DFT results

formula & symmetry & case & functional & remark & ionisation energy [eV] \\
\hline
Sr2MnWO6 & P21/c & (001) surface, ending in half a plane of Sr over O, from the bulk band edges & HSE06 & - & 3.63 \\
SnZn$_{2}$GeAs$_{4}$ & I$\bar{4}$, tetragonal & (101)-oriented surface, top layer half a plane of Zn, then As, from the bulk band edges & HSE06 & - & 5.19 \\
IrNaO6Pr2 (0 1 0) & P21/c, monoclinic & outermost layer O, subsurface O, from the bulk band edges & r2SCAN & 4f levels left out & 4.65 \\
cubic antiperovskite Ca$_{3}$AsN & - & (210)-oriented surface, top layer half a plane of CaAs, then Ca$_{2}$N, from the bulk band edges & HSE06 & - & 3.03 \\
Na$_{2}$MnN$_{4}$H$_{8}$ & P2$_{1}$/c, monoclinic & (10$\bar{1}$)-oriented surface, top layer H, then H and Mn, from the bulk band edges & HSE06 & - & 4.00 \\
BiSb3Te6 & Cm & (100) surface, ending in 2 Te over Sb, from the bulk band edges & r2SCAN+rVV10 & - & 4.79 \\
Sr3BiN & Pm-3m & (100) surface, ending in half a plane of Sr2N over SrBi, from the bulk band edges & r2SCAN+rVV10 & - & 2.05 \\
Sr$_{4}$As$_{2}$Te & Fd$\bar{3}$m, cubic & (100)-oriented surface, top layer half a plane of Te, then 2 Sr, from the bulk band edges & HSE06 & - & 4.16 \\